Simulation summary

Crystal  System  Theory  Zero-point vibrational energy [eV]
gaseous GaCl3(PMe3)  name: trichloro(trimethylphosphine)gallium  ωB97X-D3(BJ)  3.254